formula	space group	system	functional	remark	result
a-InGaZnO$_{4}$ (low density, 5.24 g/cc)	-	In atom (with a share of the trapped electrons; neighbours O at 2.20 and 2.57 Å; nearest metal In at 3.46 Å; 2.91 Å from the defect) at interstitial H (charge -1; as a hydroxyl; nearest metals Zn at 2.4 Å, Zn at 2.4 Å, Ga at 2.6 Å, In at 2.9 Å and In at 3.5 Å)	HSE06 ΔSCF on r2SCAN geometries	not checked against measurements; a learned potential made the glass; it may ionize in a larger cell; metals trap two of the electrons, and in HSE06 such forms are almost never as stable as charge +1; without the cell's charged background, about 0.2 eV higher per unit of positive charge	ΔE$_{B}$(In 3d) with respect to the pristine-film In average -0.70 eV
dissociative attachment process e + VI$_{3}$ → I⁻ + VI$_{2}$ in the gas phase	-	-	B2GP-PLYP-D3(BJ)//ωB97X-D3(BJ)	not checked against measurements; an electronic state is unsure	thermochemical threshold at 0 K -0.79 eV
shorted capacitor of monoclinic (P21/c) HfO2 (001) between Ti-ended TiN(111) electrodes	-	8 cation planes thick, clamped to the polar phase's lattice, twofold axis a along the polar phase's long axis, rock-salt TiN strained to fit the film, abrupt single-domain model	PBEsol on r2SCAN+rVV10 geometries	the same calculation in HSE06 missed its lab check	n-type Schottky barrier height Φ$_{Bn}$ (mean of the two interfaces) 0.41 eV; hole injection barrier averaged over the top and bottom electrodes 3.58 eV
(01$\bar{1}$2)-oriented InF$_{3}$ surface	-	reaction In* + 3 F* + 3 CH4(g) → In vacancy + In(CH3)3(g) + 3 HF(g) at a top In atom (originally bonded to 6 F), A = 1.17 nm² per surface cell	RPBE//r2SCAN+rVV10	r2SCAN+rVV10 missed its lab check on which materials etch	ΔE$_{rxn}$ per atom removed (overall reaction) 5.97 eV
neon–iridium neutral-atom pair in isolation	-	spin-polarized (unrestricted), lowest state found	scalar-relativistic r2SCAN	-	expectation value of the S² operator with the atoms 2 Å apart 3.76; expectation value of the S² operator with the atoms 2.2 Å apart 3.75; expectation value of the S² operator with the atoms 2.4 Å apart 3.75; expectation value of the S² operator with the atoms 2.6 Å apart 3.75; expectation value of the S² operator with the atoms 2.8 Å apart 3.75
(10$\bar{1}$5) twin–matrix interface in WC-type WC	-	-	r2SCAN	a lower structure may exist	radius of the largest sphere that contains no nucleus 2.56 Å
reaction Ta((CH3)3CN)(N(CH3)2)3(g) + 6 Al(C2H5)3(g) → Al3Ta(s) + 3 Al(N(CH3)2)(C2H5)2(g) + (CH3)3CNH2(g) + 12 C2H4(g) + 5 H2(g)	-	-	RPBE//rev-vdW-DF2	this method missed its lab check, putting depositions too far uphill	electronic contribution to the reaction energy 7.50 eV; reaction free energy at 200 °C with each gas at 1 bar -2.47 eV; reaction free energy at 300 °C with each gas at 1 bar -4.25 eV; reaction free energy at 400 °C with each gas at 1 bar -6.01 eV
clean ruthenium (0001) surface	-	reaction Hf(MeCp)2Me(OMe) → C14H19HfO* + H* (by C-H scission; Hf(MeCp)2Me(OMe) = methoxo(methyl)bis(methylcyclopentadienyl)hafnium) at a full inhibitor layer of butanethiol (bound by BuSH → C4H9S* + ½ H2; 5.7 per nm²), less one molecule per cell,, slab cell with a surface area of 1.57 nm²	r2SCAN+rVV10	not checked against measurements	reaction energy from the separated reactants to the adsorbed products 0.66 eV
free-standing 2H-MoSe$_{2}$ monolayer with Si at the Mo site	-	-	HSE06	the spin is unsure; such sites, shapes and spins missed their lab check	spin magnetic moment per supercell, charge state 0 2 μB
decomposition of surface-bound CO into carbon and O adatoms on W(110)	-	-	r2SCAN+rVV10//rev-vdW-DF2	not checked against measurements	reaction energy E$_{rxn}$, non-interacting separate adsorbates -2.06 eV
4H-silicon carbide	P6$_{3}$mc, #186	boron-for-carbon substitution, 4H polytype, charge 0, spin 1/2, on the quasi-cubic site of C, about C1 symmetry, nucleus: Si with 4 C at 1.88 to 1.90 Å, 4.77 Å from the atom with the most spin, mean of 2 alike	r2SCAN on HSE06 geometries	-	net unpaired spin inside the atomic Voronoi polyhedron 0.012 electrons
reaction of adsorbed Al(CH$_{3}$)$_{2}$Cl$_{2}$ with adsorbed TiCl$_{3}$ to give adsorbed Ti(CH$_{3}$)Cl$_{3}$ and adsorbed Al(CH$_{3}$)Cl$_{2}$ on Al-terminated γ-TiAl(110)	-	-	optB88-vdW//rev-vdW-DF2	this method puts whole depositions too far uphill	reaction energy E$_{rxn}$, non-interacting separate adsorbates -0.52 eV
MgO	Fm-3m	Ca on Mg's site, neutral, 1e20 defects/cm³	HSE06 (partly with r2SCAN force constants) + T-matrix and Boltzmann transport	the same calculation in r2SCAN missed its lab check	κ$_{L}$ (300 K, defect mass perturbation only) 51.3 W/m·K; phonon thermal conductivity at 300 K with defect-induced force-constant changes but no mass difference 49.8 W/m·K
SiH$_{2}$I* -> SiHI* + H* on RhSi(011) with the MnP structure, Si-terminated, in the b < a < c setting	-	-	rev-vdW-DF2	not checked against measurements	reaction energy E$_{rxn}$, non-interacting separate adsorbates -0.07 eV
H$_{2}$* → 2 H* on CH$_{2}$CHCH$_{2}$-precovered Mo(110) (2.7 CH$_{2}$CHCH$_{2}$/nm²)	-	lateral cell area: 1.12 nm²	r2SCAN+rVV10//rev-vdW-DF2	the same calculation in rev-vdW-DF2 missed its lab check on clean surfaces' barriers	barrier height from the adsorbed reactant to the transition state 0.00 eV; reverse activation energy relative to the separately adsorbed products 1.12 eV; transition-state energy referenced to the vapor-phase reactant -0.53 eV; difference in gas-referenced transition-state energy between the covered and clean surfaces (covered − clean) -0.08 eV
substrate-free HfO$_{2}$ film with a thickness of 8 cation layers, cut parallel to the (011) plane of the polar Pca21 crystal	-	c-axis polarization, substitution of 2 F for one O on both sides of the slab (1 per side, cell area 37 Å²)	r2SCAN+rVV10	not checked against measurements; it may have no barrier to the lower form; only metastable	average Bader charge per cation in cation layer 1 from the P+ surface 2.63 e; average Bader charge per cation in cation layer 2 from the P+ surface 2.67 e; average Bader charge per cation in cation layer 3 from the P+ surface 2.65 e; average Bader charge per cation in cation layer 4 from the P+ surface 2.66 e; average Bader charge per cation in cation layer 5 from the P+ surface 2.67 e; average Bader charge per cation in cation layer 6 from the P+ surface 2.66 e
the aqueous cleavage of the Hf-N bond of Hf(OH)3-NH2 (a cluster model of the oxidised surface of a nitride of Hf) by water	-	3 further explicit waters, in pure water, hydrolysis	PBE0-D3(BJ)/SMD//B3LYP-D4	this method missed its lab check; the metal has fewer neighbors than in many solids, so may react far more easily than its film; the metal may hold too few waters; ωB97M-V's barriers on metals are below measured ones	Gibbs free energy barrier at 25 °C (largest rise from the reactants or any preceding minimum) 50.0 kJ mol⁻¹; decadic logarithm of the Eyring–Polanyi rate per bond in s⁻¹ at 25 °C in neat water 4.0
amorphous In-Zn oxide (In:Zn = 1:5)	-	In atom (bonded to 5 O; to 6 O without the defect; 2.17 Å from the defect) at an O vacancy (charge 0; the missing O was bonded to 1 In and 3 Zn; nearest metals Zn at 1.7 Å, Zn at 1.8 Å, Zn at 2.1 Å, In at 2.2 Å and Zn at 2.9 Å)	r2SCAN	not checked against measurements; a learned potential made the glass; it may ionize in a larger cell; with the core hole its sign may differ	In 1s binding energy shift without final-state effects, relative to the In average in the defect-free film 0.51 eV; initial-state chemical shift of the In 1s XPS binding energy from the same atom's defect-free value 0.51 eV
β-Si3N4(0001) with 6.0 NH2 and 6.0 NH per nm²	-	I atom (bonded to Hf; accepting 2 H bonds from N; one of 4 alike) of intact adsorbed HfI4, coverage 0.67 per nm²	PBEsol ΔSCF on r2SCAN+rVV10 geometries	not checked against measurements	I 3d5/2 BE shift (reference: I attached to Hf in HfI$_{4}$ vapor) -2.84 eV
the gas-phase dissociation SnH3(NH2) → SnH3 + NH2	-	-	ωB97M-V//ωB97X-D3(BJ)	not checked against measurements	dissociation energy at 0 K 3.12 eV
PbAuY	F$\bar{4}$3m, #216	structure optimized with r2SCAN	r2SCAN with spin–orbit coupling	its Fermi surface is small, so slight doping could change this greatly; it has a gap, or nearly one, in some functional, so may be no metal	ballistic conductance per unit area across the (001) plane 0.0209 ×10¹⁵ S/m²; ballistic conductance per unit area across the (110) plane 0.0233 ×10¹⁵ S/m²; ballistic conductance per unit area across the (111) plane 0.0247 ×10¹⁵ S/m²
ScAl$_{2}$	Fd$\bar{3}$m, #227	chlorine-for-scandium substitution	r2SCAN + defect scattering theory	not checked against measurements	dρ_0/dc (c → 0) 30.0 μΩ cm per at.%
reaction Cu(P(CH3)3)(acac)* + H* → Cu(P(CH3)3)* + Hacac* on Al-terminated θ-CuAl2(001)	-	Hacac: acetylacetone (enol), acac: acetylacetonate	rev-vdW-DF2	this method puts whole depositions too far uphill; a bond is so stretched that an adsorbate may be little more than its pieces	reaction energy E$_{rxn}$, non-interacting separate adsorbates 0.15 eV
substrate-free HfO$_{2}$ film with a thickness of 6 cation layers, cut parallel to the (100) plane of the polar Pca21 crystal	-	polarization axis c, 1×2 in-plane supercell, no surface passivation, 2 Hf replaced by Y plus 1 O vacancy per 51 Å², substitution one cation layer below the outermost	r2SCAN on r2SCAN+rVV10 geometries	not checked against measurements	dopant formation energy with bixbyite Y$_{2}$O$_{3}$ as source and monoclinic HfO$_{2}$ as sink 0.566 eV per Y; vacuum-level offset of the doped film minus that of the undoped film (dopant-side face relative to the opposite face) -0.53 eV
HfO$_{2}$ (polar orthorhombic Pca2₁) doped with Ca on 3.12% of the cation sublattice and charge-balanced by vacancies on 1.56% of O sites	-	(001) film, +1% biaxial strain, Hf$_{31}$CaO$_{63}$ SQS cell, single domain, axis 1 = long axis, axis 3 ∥ P (fluorite reference)	PBEsol	not checked against measurements	elastic tensor component C$_{44}$ 84 GPa; elastic tensor component C$_{55}$ 77 GPa; elastic tensor component C$_{66}$ 112 GPa
silicon (100)-(2×1) surface, dimer dangling bonds each saturated by one H	-	reaction Si-H* + SiH3(NiPr2) → Si-SiH3* + HNiPr2 (ligand exchange on a hydrogen-ended surface), lateral cell area of 1.18 nm²	transition-state theory on r2SCAN+rVV10	not checked against measurements	base-10 logarithm of the rate constant (s⁻¹) at 100 °C, with the adsorbed state as the initial state -2.0; base-10 logarithm of the rate constant (s⁻¹) at 200 °C, with the adsorbed state as the initial state 1.0; base-10 logarithm of the rate constant (s⁻¹) at 300 °C, with the adsorbed state as the initial state 3.0; base-10 logarithm of the rate constant (s⁻¹) at 400 °C, with the adsorbed state as the initial state 4.3
Cl at the asymmetric grain boundary (Σ75, 52.2°, (3 $\bar{4}$ 0)/(2 $\bar{1}$1 10)) in face-centered cubic Rh	-	minimum-energy arrangement found, solute density 3.69 atoms nm⁻²	r2SCAN	not checked against measurements; the solute changed the boundary's structure	average segregation energy per solute atom (reference: most stable site in bulk Rh, negative if bound) -2.60 eV
one Nb atom on substrate-free monolayer 1H-MoS$_{2}$ with a Mo-centred vacancy including three of its first-shell S atoms (cut from the top face)	-	adsorbed from below	r2SCAN+rVV10	-	Q$_{B}$(Nb) 1.31 e; Nb magnetic moment (Hirshfeld) 0.27 μB; total magnetization 1 μB; nearest-neighbour Nb–S distance 2.36 Å; nearest-neighbour Nb–Mo distance 2.55 Å
aqueous half-reaction [Ir(NH3)4(H2O)2]⁴⁺ + e⁻ ⇌ [Ir(NH3)4(H2O)2]³⁺	-	-	ωB97M-V/SMD//B3LYP-D4 with 12 explicit outer waters	the method's mean absolute error on like measurements is 0.19 V	E°_red (vs. SHE) 3.33 V
amorphous Al$_{2}$O$_{3}$ with 7.2 OH/nm²	-	reaction [C6H6N]* + Mo(C6H6)2 → [C6H6N]Mo(C6H6)* + C6H6 at a full inhibitor layer of aniline (bound by aniline + OH* → C6H6N* + H2O; 4.5 per nm²), slab cell with a surface area of 1.11 nm²	optB88-vdW//r2SCAN+rVV10	not checked against measurements; a higher saddle may lie on the way; a structure isn't fully relaxed; from a constrained structure, not a true saddle; one patch of a glass that a learned potential made; the slab has a lower form	energy of the transition state with respect to the separated reactants 4.71 eV
Mn-doped stepped Ir(211) (one dopant atom on the Ir site 2.2 Å below the surface)	-	-	RPBE on rescaled rev-vdW-DF2 geometries	the same calculation in rev-vdW-DF2 missed its lab check on pure metals; its moment differs between functionals, so its structure may too	Mn-for-Ir replacement energy relative to a single Mn atom in vacuum and solid Ir -4.17 eV; E$_{segr}$ from a like site at 4.6 Å depth to this site (negative if exothermic) -0.32 eV
rutile stannic oxide	P4$_{2}$/mnm, #136	indium-for-tin substitution paired with hydrogen in an interstitial position, charge state 0	r2SCAN	such values missed their lab check	initial-state O 1s core-level binding energy shift relative to the pristine crystal for an atom 3.1 Å from the defect center 0.16 eV; initial-state O 1s core-level binding energy shift relative to the pristine crystal for an atom 3.3 Å from the defect center -0.45 eV; initial-state O 1s core-level binding energy shift relative to the pristine crystal for an atom 3.7 Å from the defect center 0.05 eV